DFT results

Formula, System, Method, Remark, Reaction energy per molecule relative to the uncoated surface and gas-phase molecules (negative = favorable) [eV]
bare monoclinic ZrO2(-111) substrate, "ordered monolayer of the phosphonic acid C12H24F3O3P (R-PO(OH)2 → RPO3H* + H*, R = 12,12,12-trifluorododecyl, H* on a surface anion), grafting density 2.25 molecules/nm², 1 per simulation cell", optB88-vdW on rev-vdW-DF2 geometries, "not checked against measurements; protons moved, so the layer isn't quite the equation's product", -4.68
pristine α-Al2O3(0001), "ordered monolayer of the phosphonic acid C6H2F5O3P (R-PO(OH)2 → RPO3H* + H*, R = pentafluorophenyl, H* on a surface anion), grafting density 3.41 molecules/nm², 2 per simulation cell", BEEF-vdW on rev-vdW-DF2 geometries, "not checked against measurements; protons moved, so the layer isn't quite the equation's product; includes a rearrangement of the surface", -3.75